Q: What does PET-OMat-S (machine-learned potential) give for WMoSi4 in P4/mmm (+1% uniaxial strain along [110])?
A: The strain energy E_s is 1.676 meV per atom and the stress along the uniaxial loading direction (positive for tension) is 3.936 GPa.

Task: estimate the GGA-PBEsol result for HfCo2 in Fd-3m, #227.
Answer: density of states within about 0.2 eV of the Fermi energy 1.326 states/eV per atom, electron spin polarization in an energy window around E_F -0.14 % and largest atomic spin magnetic moment 0.237 μ_B

Q: What does PBE+D3(BJ) give for t-Se ([11-20] axis strained uniaxially by -2.25%)?
A: The average transverse strain is 0.524 %.

Task: estimate the PW91 result for ordered Hf0.5Ti0.5Sn0.5Si0.5O4 in I-4m2, #119.
Answer: calculated bandgap energy 2.67 eV

Q: What does GGA-PBEsol give for LiSrAlF6 in P312?
A: The density ρ is 3.422 g/cm3, the ⟨d_NN⟩ is 1.908 Å, the a-axis lattice constant is 5.075 Å, the lattice parameter c is 5.125 Å and the average of the 6 shortest interatomic distances from the Sr site is 2.422 Å.
When LiSrAlF6 (trigonal, P-31c) is measured, the density is 3.45 g/cm³ (300 K).

Q: What does MACE-MPA-0 (machine-learned potential) give for SrReO3 in P63mc (remark: doubtful: it relaxed to a cell whose proportions differ from the given one's by over 8%)?
A: The cell volume per atom is 14.4 A^3/atom.

Q: What does LAK give for Sn3As4 in Fd-3m, #227 (remark: doubtful: it includes the strain energy of another functional's geometry)?
A: The total-energy difference E − E_P63/m is -6.54 meV per atom.

Q: What does revPBE give for NiPt in P3m1, #156 (non-spin-polarized) (remark: doubtful)?
A: The density of states within about 0.4 eV of the Fermi energy is 1.954 states/eV per atom.

Task: estimate the r²SCAN result for an atomically thin sheet of PbBrI (remark: without LO-TO splitting).
Answer: ω_max(Γ) 134 cm^-1

Q: What does WC give for ZrTaCN in R3m, #160?
A: The calculated bandgap energy is 0.00 eV.

Task: estimate the GGA-PBE result for SrZnSn2O6 in P4/mmm, #123.
Answer: lowest q = 0 optical phonon frequency ν_opt (minus sign if imaginary) -208.4 cm^-1

Task: estimate the GGA-PBEsol result for an atomically thin sheet of ordered NaAl0.5Ga0.5SeTe.
Answer: ⟨d_NN⟩ 2.615 Å, geometric thickness (center to center of the outermost atoms) 6.416 Å, a-axis lattice constant 3.858 Å, lattice parameter b 7.168 Å and average of the 4 shortest interatomic distances from the Na site 3.104 Å